First-principles data

compound, space group, theory, remark, formation energy per atom [eV/atom]
Y3Pt2AuIn3, "P-62m, #189", r2SCAN meta-GGA, -, -1.1
NbMoCo6, "P4/mmm, #123", DFT-LDA, doubtful: it includes the strain energy of another functional's geometry, -0.1
PbGe7, "P-4m2, #115", PET-OMat-S (machine-learned potential), -, 0.1
ZnTiGeO5, C2/c, MACE-MPA-0 (machine-learned potential), -, -2.2